Q: What does DFT (LDA) give for antipolar orthorhombic Hf<sub>0.5</sub>Zr<sub>0.5</sub>O<sub>2</sub> (space group Pbca) in which aluminum substitutes for 3.12% of the cations and hydrogen for 1.56% of the anions (fully relaxed, single Zr<sub>16</sub>Hf<sub>15</sub>AlO<sub>63</sub>H SQS) (remark: not checked against measurements)?
A: The energy relative to the polar Pca21 phase is -10.1 meV per formula unit.

Q: What does DFT (LDA) give for monoclinic (P21/c) ZrO2 with Al on 12.5% of the cation sites and compensating vacancies on 3.12% of the O sites, with the dopants filling adjacent cation planes in turn, normal to the polar phase's c axis (stress-free, Zr28Al4O62 cell) (remark: not checked against measurements; the polar phase is strongly distorted; the monoclinic phase is strongly distorted)?
A: The energy relative to the polar Pca21 phase is -12.4 meV per formula unit.

Task: estimate the DFT-PBEsol result for antipolar orthorhombic (Pbca) ZrO2 with La on 3.12% of the cation sites and Cl on 1.56% of the anion sites (stress-free, one quasi-random Zr31LaO63Cl cell) (remark: not checked against measurements).
Answer: energy relative to the polar Pca21 phase -13.5 meV per formula unit

Q: What does r2SCAN+rVV10 give for antipolar orthorhombic Hf<sub>0.5</sub>Zr<sub>0.5</sub>O<sub>2</sub> (space group Pbca) in which lanthanum substitutes for 6.25% of the cations and hydrogen for 3.12% of the anions (fully relaxed, single Hf<sub>15</sub>Zr<sub>15</sub>La<sub>2</sub>O<sub>62</sub>H<sub>2</sub> SQS) (remark: not checked against measurements)?
A: The energy relative to the polar Pca21 phase is -9.7 meV per formula unit.

Q: What does HSE06 on r2SCAN+rVV10 geometries give for Tb-doped antipolar orthorhombic Pbca Hf<sub>0.5</sub>Zr<sub>0.5</sub>O<sub>2</sub> with 18.8% Tb on the cation sites and 4.69% charge-compensating O vacancies on the O sites (fully relaxed, single Hf<sub>13</sub>Zr<sub>13</sub>Tb<sub>6</sub>O<sub>61</sub> SQS) (remark: not checked against measurements; the polar phase is strongly distorted; a more distorted form of the stress-free polar phase is lower; the antipolar phase is strongly distorted; a more distorted form of the stress-free antipolar phase is lower)?
A: The energy relative to the polar Pca21 phase is -15.4 meV per formula unit.

Q: What does DFT (LDA) give for centrosymmetric tetragonal P42/nmc ZrO<sub>2</sub> with S on 3.12% of the anion positions (Zr<sub>32</sub>O<sub>62</sub>S<sub>2</sub> supercell, zero stress) (remark: the same calculation in r2SCAN+rVV10 missed its lab check; the tetragonal cell is distorted, and is tetragonal only on average)?
A: The energy relative to the polar Pca21 phase is 31.9 meV per formula unit.

Task: estimate the DFT-PBEsol result for tetragonal HfO<sub>2</sub>:Sr,W (P42/nmc, 3.12% Sr and 3.12% W relative to all cations) (fully relaxed, single Hf<sub>30</sub>SrWO<sub>64</sub> SQS) (remark: the same calculation in r2SCAN+rVV10 missed its lab check; the tetragonal cell is distorted, and is tetragonal only on average).
Answer: energy relative to the polar Pca21 phase 42.5 meV per formula unit

Task: estimate the DFT-r2SCAN result for tetragonal HfO<sub>2</sub>:Sc,V (P42/nmc, 6.25% Sc and 6.25% V relative to all cations) (fully relaxed, single Hf<sub>28</sub>Sc<sub>2</sub>V<sub>2</sub>O<sub>64</sub> SQS) (remark: the same calculation in r2SCAN+rVV10 missed its lab check; the tetragonal cell is distorted, and is tetragonal only on average).
Answer: energy relative to the polar Pca21 phase 7.2 meV per formula unit

Task: estimate the r2SCAN+rVV10 result for HfO<sub>2</sub> (Pbcn, SG 60) with praseodymium at 6.25% of cation sites, charge neutrality being kept by oxygen vacancies at 1.56% of oxygen sites (fully relaxed, single Hf<sub>30</sub>Pr<sub>2</sub>O<sub>63</sub> SQS) (remark: not checked against measurements).
Answer: energy relative to the polar Pca21 phase 80.3 meV per formula unit

Q: What does DFT-PBEsol give for the P21/c monoclinic phase of ZrO<sub>2</sub> with Pr dopants at 6.25% of cation sites and charge-neutralizing O vacancies at 1.56% of sites (fully relaxed, single Zr<sub>30</sub>Pr<sub>2</sub>O<sub>63</sub> SQS) (remark: not checked against measurements)?
A: The energy relative to the polar Pca21 phase is -29.6 meV per formula unit.

Task: estimate the DFT-PBEsol result for monoclinic (P21/c) Hf0.5Zr0.5O2 with Y on 3.12% of the cation sites and F on 1.56% of the anion sites (stress-free, one quasi-random Zr16Hf15YO63F cell) (remark: not checked against measurements).
Answer: energy relative to the polar Pca21 phase -53.2 meV per formula unit

Q: What does DFT-r2SCAN give for tetragonal ZrO<sub>2</sub>:Sr,Nb (P42/nmc, 3.12% Sr and 6.25% Nb relative to all cations) (fully relaxed, single Zr<sub>29</sub>Nb<sub>2</sub>SrO<sub>64</sub> SQS) (remark: the same calculation in r2SCAN+rVV10 missed its lab check)?
A: The energy relative to the polar Pca21 phase is 16.4 meV per formula unit.